Computed values

Crystal & Symmetry & Method & Computed band-gap energy [eV] \\
\hline
monoclinic PtSnTe$_{4}$ & P2/m & r²SCAN+rVV10 & 0.0 \\
LiPd2O4 & Imma & HSE & 2.1 \\
tetragonal Ni$_{6}$InBi & P4/mmm & HSE & 0.0 \\
monoclinic TlTi$_{2}$Te$_{4}$ & C2/m & r²SCAN+rVV10 & 0.0 \\
monoclinic Rb$_{4}$(O$_{2}$)Br$_{3}$ & C2/c & r²SCAN+rVV10 & 1.1 \\
tetragonal Rh$_{2}$CrSn & I4/mmm & HSE & 0.0 \\
trigonal Cs$_{3}$Hg$_{2}$CdF$_{9}$ & P$\bar{3}$m1 & HSE & 3.2 \\
cubic Mg$_{2}$Ni$_{6}$C & Fm$\bar{3}$m & HSE & 0.0 \\